DFT results

According to DFT (LDA), Ruddlesden-Popper Sr$_2$TiO$_4$ in which La occupies 2 of the Sr sites and Al occupies 2 of the Ti sites in each 4-formula-unit cell (lowest arrangement found, stress-free, space group Pmma, the ideal Ruddlesden-Popper cell's axes a ≤ b) (remark: not checked against measurements) has a lattice constant a of 3.761 Å, a unit-cell dimension b of 3.761 Å, a unit-cell dimension c of 12.442 Å, a cell volume per formula unit of 88.00 Å3, an average bond angle at anions shared by neighboring octahedra of 173.1 degrees and a max. cell-angle deviation from 90° of 0.1 degrees.

According to r²SCAN on r²SCAN+rVV10 geometries, an O atom (bonded to H and C, and to Mo of the surface) of intact adsorbed BuOH on pristine Mo(110) (coverage 0.89 per nm²) has a ground-state QTAIM charge of O of -1.25 e, a Q$_{Bader}$ of O (final state, incl. core-hole charge) of -0.88 e and a gain in QTAIM electron population of the adsorbate due to the core hole (exaggerates the charge transfer) of 0.49.

At the DFT (r2SCAN) level, an O atom (bonded to 1 In and 3 Zn; 3.01 Å from the defect) at an O vacancy (charge +2; the missing O was bonded to 3 In and 1 Zn; nearest metals Zn at 2.1 Å, In at 2.4 Å, In at 2.6 Å, In at 2.7 Å and Zn at 2.8 Å) in amorphous In-Zn-O with In:Zn = 1:1 (remark: not checked against measurements; a learned potential made the glass; without the cell's charged background, about 0.2 eV higher per unit of positive charge; with the core hole its sign may differ) shows an initial-state ΔBE(O 1s) vs. the O mean in the defect-free film of 0.42 eV and an O 1s BE shift (initial state only, same atom, defective minus pristine) of 0.18 eV.

According to PBE0-D3(BJ)//ωB97X-D3(BJ), the gas-phase dissociative electron attachment e⁻ + Nb(SH)4 → Nb(SH)3⁻ (rearranged) + SH (remark: not checked against measurements) has a minimum energy thermochemically required for the reaction at 0 K of 0.47 eV.

According to PBEsol (partly with r²SCAN force constants) + T-matrix and Boltzmann transport, a Si atom occupying a Hf lattice site in m-HfO$_2$ (charge -2, no free-carrier scattering, averaged over directions) (remark: the same calculation in r2SCAN missed its lab check on dopants that give free carriers; the defect's scattering is probably a little low; the host's anharmonic force constants fit less well than usual) has a defect concentration for a 10% reduction in lattice thermal conductivity at 300 K of 4.9e+19 cm⁻³ and a defect concentration for a 50% reduction in lattice thermal conductivity at 300 K of 6.9e+20 cm⁻³.

According to HSE06 on r²SCAN geometries, an O atom (bonded to 2 In and 2 Ga; 2.67 Å from the defect) at an O vacancy holding one H (charge -1; as H on metal; the missing O was bonded to 1 In, 1 Ga and 1 Zn; nearest metals In at 1.9 Å, Ga at 2.1 Å, Zn at 2.1 Å, Ga at 2.8 Å and Ga at 3.2 Å) in amorphous InGaZnO$_4$ (a-InGaZnO$_4$) (remark: such values missed their lab check; a learned potential made the glass; it may ionize in a larger cell; metals trap two of the electrons, and in HSE06 such forms are almost never as stable as charge +1) has a NQCC C_Q for ¹⁷O of 2.65 MHz.

According to hybrid DFT (HSE06), Sc on Sn's site in rutile SnO2 (P42/mnm) (remark: a lower state may be missing; the carriers may be the host's own; a charge may not be stable; a further charge may be stable; not checked against measurements) has a most positive stable charge of 1 e.

At the RPBE//r²SCAN+rVV10 level, the etch step CF4(g) → CF3 (on 1 O) + F (on 1 Ti) (CF4 breaking its C-F bond) on anatase TiO$_2$(101) without adsorbates (1.16 nm² cell) (remark: not checked against measurements) shows an activation energy E$_a$, referenced to the adsorbed state of 2.54 eV, a relative energy of the transition state, with the separated reactants as zero of 2.71 eV, a reverse activation energy of 3.12 eV and an overall energy barrier (largest energy rise from any state to any later state) of 2.71 eV.

At the DFT (r2SCAN) level, Hf$_{0.5}$Zr$_{0.5}$O$_2$ (polar orthorhombic Pca2₁) doped with Co on 3.12% of the cation sublattice and charge-balanced by vacancies on 1.56% of O sites (stress-free, one quasi-random Zr16Hf15CoO63 cell) (remark: not checked against measurements) shows an a of 5.258 Å, a cell length b of 5.049 Å and a cell length c of 5.088 Å.

At the r²SCAN-D4//ωB97X-D3(BJ) level, the gas-phase ligand-exchange reaction TiI₄ + Al(C₂H₅)₃ → Ti(C₂H₅)I₃ + Al(C₂H₅)₂I (remark: not checked against measurements) shows a ΔH$_{TS}$ (298 K, singlet, step 1 of 2, vs. separated reactants) of -8.7 kJ mol⁻¹.

According to harmonic transition-state theory on RPBE//rev-vdW-DF2, the reaction Ni(CH2CHCH2)(Cp)* + H* → Ni(Cp)* + CH3CHCH2* on Si-terminated NiSi2(111) (remark: only an estimate, as no saddle converged) has a log10(k$_f$/s⁻¹) at 200 °C, per site at unit coverages of -0.6, a log10(k$_f$/s⁻¹) at 300 °C, per site at unit coverages of 1.9, a log10(k$_f$/s⁻¹) at 400 °C, per site at unit coverages of 3.7 and a common logarithm of the rate constant of the back reaction in s⁻¹ per site, at 300 °C and unit coverages of -8.5.

According to r²SCAN+rVV10, hydroxylated bixbyite In$_2$O$_3$(111) [3.4 bridging OH nm⁻², 0.6 OH nm⁻² → F] (1.78 nm² cell) has a total number of ruptured back bonds in the cell of 0.0.

At the ωB97M-V without VV10//ωB97X-D3(BJ) level, gaseous NbMe (name: methylniobium) (remark: not checked against measurements) shows an orientationally averaged static electronic polarizability of 14.9 Å3.

According to PBEsol (partly with r²SCAN force constants) + T-matrix and Boltzmann transport, a Bi atom occupying a C lattice site in 4H-CSi (4H polytype, hexagonal (h) C site, charge +1, no free-carrier scattering, 1e20 defects/cm³, averaged over directions) (remark: the same calculation in r2SCAN missed its lab check on dopants that give free carriers; from a small supercell, whose images affect the defect strongly) has a phonon thermal conductivity at 300 K with the defect's mass mismatch but unchanged force constants of 122 W m⁻¹ K⁻¹.

At the r²SCAN-D4/SMD//B3LYP-D4 with 12 explicit outer waters level, the aqueous equilibrium [Sn(H2O)5]²⁺ + C2H3O2⁻ ⇌ [Sn(C2H3O2)(H2O)3]⁺ + 2 H2O (ligand, in any protonation state: acetate) (remark: the same calculation in ωB97M-V/SMD missed its lab check; the method's mean absolute error on like measurements is 1.9 log units) shows a log stability constant (log₁₀ K) at 25 °C of 1.6.

According to rev-vdW-DF2, the reaction Pt(acac)* + H* → Pt* + Hacac* on Pt(111) (Hacac: acetylacetone (enol), acac: acetylacetonate) (remark: this method missed its lab check; the saddle is only one stage's, and another may be higher; DFT didn't follow the whole path) has an energy barrier measured from the isolated adsorbed reactants of 0.62 eV.